Computed values

[LC-ωPBE-D3(BJ)/SMD//B3LYP-D4] oxidation of the Si-H bond in the SiGe cluster model SiH(GeH3)2-H by aqueous peracetic acid, 3 further explicit waters, etchant at 1 mol/L, one-step oxidation (remark: this method missed its lab check; B3LYP-D4 and ωB97M-V disagree, so the saddle may be misplaced): effective activation Gibbs energy at 25 °C (maximum rise above the lowest preceding minimum, reactants included) = 163.9 kJ mol⁻¹, common logarithm of the transition-state theory (TST) rate per bond per second in 1 molar etchant at 25 °C = -15.9
[LC-ωPBE-D3(BJ)/SMD//B3LYP-D4] Si-Br cleavage by HF(aq) in SiH3-Br, 3 further explicit waters, etchant at 1 mol/L, associative path (remark: this method missed its lab check): effective activation Gibbs energy at 25 °C (maximum rise above the lowest preceding minimum, reactants included) = 27.0 kJ mol⁻¹, common logarithm of the transition-state theory (TST) rate per bond per second in 1 molar etchant at 25 °C = 8.1
[ωB97M-V/SMD//B3LYP-D4] reaction in which H2O2 in water oxidizes the silicon–germanium bond of the SiGe model cluster SiH(GeH3)(SiH3)-GeH3, 3 further explicit waters, etchant at 1 mol/L, multistep oxidation (remark: this method missed its lab check; ωB97M-V's barriers for Ge and SiGe are far above those from measured etch rates): effective activation Gibbs energy at 25 °C (maximum rise above the lowest preceding minimum, reactants included) = 139.8 kJ mol⁻¹, common logarithm of the transition-state theory (TST) rate per bond per second in 1 molar etchant at 25 °C = -11.7, log10 of the bimolecular Eyring rate constant per bond (L mol⁻¹ s⁻¹, 25 °C, dilute limit) = -11.7
[PBE0-D3(BJ)/SMD//B3LYP-D4] the aqueous oxidation of the Si-Si bond of SiH2(SiH3)-SiH3 (a cluster model of silicon) by HO2⁻, 3 further explicit waters, etchant at 1 mol/L, an alternative to the lowest path found, multistep oxidation (remark: this method missed its lab check): effective activation Gibbs energy at 25 °C (maximum rise above the lowest preceding minimum, reactants included) = 52.5 kJ mol⁻¹
[PBE0-D3(BJ)/SMD//B3LYP-D4] aqueous cleavage of the Si-O bond of Si(CH3)3-OSi(CH3)2(OSi(CH3)3) by OH⁻, 3 further explicit waters, etchant at 1 mol/L, associative path (remark: this method missed its lab check): effective activation Gibbs energy at 25 °C (maximum rise above the lowest preceding minimum, reactants included) = 96.3 kJ mol⁻¹, common logarithm of the transition-state theory (TST) rate per bond per second in 1 molar etchant at 25 °C = -4.1
[LC-ωPBE-D3(BJ)/SMD//B3LYP-D4] aqueous cleavage of the Sn-O bond of Sn(CH3)(OH)2-OSn(OH)2CH3 (a cluster model of a tin-oxo resist) by H2O2 (keeping its O-O bond), 3 further explicit waters, etchant at 1 mol/L, a path on which the metal first binds the new group (remark: this method missed its lab check; the metal has fewer neighbors than in many solids, so may react far more easily than its film; the metal may hold too few waters; ωB97M-V's barriers on metals are below measured ones; forms with a further bridge, which can be much lower, were left out): effective activation Gibbs energy at 25 °C (maximum rise above the lowest preceding minimum, reactants included) = 22.6 kJ mol⁻¹, common logarithm of the transition-state theory (TST) rate per bond per second in 1 molar etchant at 25 °C = 8.8
[ωB97M-V/C-PCM//B3LYP-D4] the aqueous cleavage of the Si-C bond of SiF3-CH3 (a cluster model of a low-k organosilicate) by water, 3 further explicit waters, in pure water, associative path (remark: this method missed its lab check): effective activation Gibbs energy at 25 °C (maximum rise above the lowest preceding minimum, reactants included) = 161.5 kJ mol⁻¹, log₁₀(k_TST/s⁻¹) per bond (pure H₂O, 25 °C) = -15.5
[r2SCAN-D4/SMD//B3LYP-D4] aqueous Si–H oxidation of SiF3-H with HO2⁻ as the oxidizing agent, 3 further explicit waters, etchant at 1 mol/L, multistep oxidation (remark: this method missed its lab check): ΔG‡(25 °C, largest rise from reactants or any earlier minimum, incl. off-path) = 28.8 kJ mol⁻¹, common logarithm of the transition-state theory (TST) rate per bond per second in 1 molar etchant at 25 °C = 7.7
[PBE0-D3(BJ)/SMD//B3LYP-D4] the aqueous cleavage of the Sn-O bond of Sn(OH)3-OIn(OH)2(H2O) (a cluster model of an oxide of In, Ga, Zn or Sn, such as IGZO or ITO) by HF with H3O⁺, 3 further explicit waters, etchant at 1 mol/L, its parts already together, an alternative to the lowest path found, a path on which the metal first binds the new group (remark: this method missed its lab check; the metal has fewer neighbors than in many solids, so may react far more easily than its film; the metal may hold too few waters; ωB97M-V's barriers on metals are below measured ones; forms with a further bridge, which can be much lower, were left out): effective activation Gibbs energy at 25 °C (maximum rise above the lowest preceding minimum, reactants included) = 53.6 kJ mol⁻¹
[PBE0-D3(BJ)/SMD//B3LYP-D4] aqueous Si(OH)3-OPO(OH)2 + OH⁻ reaction (Si–O cleavage, cluster model of phosphosilicate glass), 3 further explicit waters, etchant at 1 mol/L, associative path (remark: this method missed its lab check): effective activation Gibbs energy at 25 °C (maximum rise above the lowest preceding minimum, reactants included) = 49.7 kJ mol⁻¹, common logarithm of the transition-state theory (TST) rate per bond per second in 1 molar etchant at 25 °C = 4.1
[PBE0-D3(BJ)/SMD//B3LYP-D4] aqueous cleavage of the Si-O bond of Si(OH)F2-OSiH3 (a cluster model of SiO2) by water (helped by NH4⁺), 3 further explicit waters, etchant at 1 mol/L, associative path (remark: this method missed its lab check): effective activation Gibbs energy at 25 °C (maximum rise above the lowest preceding minimum, reactants included) = 50.7 kJ mol⁻¹, common logarithm of the transition-state theory (TST) rate per bond per second in 1 molar etchant at 25 °C = 3.9
[ωB97M-V/C-PCM//B3LYP-D4] reaction of the OH⁻ anion with Ge(SiH3)2(OH)–SiH3 (model compound for SiGe) that cleaves the Ge–Si linkage in water, 3 further explicit waters, etchant at 1 mol/L, direct path with no adduct (remark: this method missed its lab check; ωB97M-V's barriers for Ge and SiGe are far above those from measured etch rates): effective activation Gibbs energy at 25 °C (maximum rise above the lowest preceding minimum, reactants included) = 84.3 kJ mol⁻¹, common logarithm of the transition-state theory (TST) rate per bond per second in 1 molar etchant at 25 °C = -2.0
[ωB97M-V/SMD//B3LYP-D4] reaction of the SiO2 model cluster Si(OH)3-OSi(OH)3 with HF2⁻ and NH4⁺ in water that breaks the Si–O bond, 3 further explicit waters, etchant at 1 mol/L, its parts already together, an alternative to the lowest path found, associative path (remark: this method missed its lab check): effective activation Gibbs energy at 25 °C (maximum rise above the lowest preceding minimum, reactants included) = 40.3 kJ mol⁻¹
[r2SCAN-D4/SMD//B3LYP-D4] Ge–H bond cleavage in the germanium cluster model Ge(GeH3)2F-H by HF2⁻ in aqueous solution, 3 further explicit waters, etchant at 1 mol/L, an alternative to the lowest path found, direct path with no adduct (remark: this method missed its lab check; ωB97M-V's barriers for Ge and SiGe are far above those from measured etch rates): effective activation Gibbs energy at 25 °C (maximum rise above the lowest preceding minimum, reactants included) = 106.7 kJ mol⁻¹
[DLPNO-CCSD(T)/CBS//B3LYP-D4 plus ωB97M-V/SMD solvation] aqueous cleavage of the Al-O bond of [AlF2(H2O)3-OH2]⁺ by water, 3 further explicit waters, in pure water, water exchange (remark: this method missed its lab check; ωB97M-V's barriers on metals are below measured ones): effective activation Gibbs energy at 25 °C (maximum rise above the lowest preceding minimum, reactants included) = 30.9 kJ mol⁻¹, log₁₀(k_TST/s⁻¹) per bond (pure H₂O, 25 °C) = 7.4
[DLPNO-CCSD(T)/CBS//B3LYP-D4 plus ωB97M-V/SMD solvation] reaction of the OH⁻ anion with SiH2(OH)–GeH3 (model compound for SiGe) that cleaves the Si–Ge linkage in water, 3 further explicit waters, etchant at 1 mol/L, associative path (remark: this method missed its lab check; ωB97M-V's barriers for Ge and SiGe are far above those from measured etch rates): effective activation Gibbs energy at 25 °C (maximum rise above the lowest preceding minimum, reactants included) = 69.0 kJ mol⁻¹, common logarithm of the transition-state theory (TST) rate per bond per second in 1 molar etchant at 25 °C = 0.7